LaRuGe (P4/nmm), temperature: 1200 by PET-MAD -> difference between the largest and the smallest expansion along the cell's axes, from 300 K to 1200 K, in dynamics under a universal potential 7.1 10⁻⁶/K
tetragonal SrGa₄ (I4/mmm), temperature: 1200 by PET-MAD -> difference between the largest and the smallest expansion along the cell's axes, from 300 K to 1200 K, in dynamics under a universal potential 5.9 10⁻⁶/K
Sc6Sb5Te (C2/m), temperature: 1200 by PET-MAD -> difference between the largest and the smallest expansion along the cell's axes, from 300 K to 1200 K, in dynamics under a universal potential 0.4 10⁻⁶/K
orthorhombic Hf₅Ge₄ (Pnma), temperature: 1200 by PET-MAD -> difference between the largest and the smallest expansion along the cell's axes, from 300 K to 1200 K, in dynamics under a universal potential 1.2 10⁻⁶/K